First-principles data

Crystal & Symmetry & Functional & Average volume per atom [Å3/atom] \\
\hline
Cu2HfO4 & P21 & r²SCAN & 10.8 \\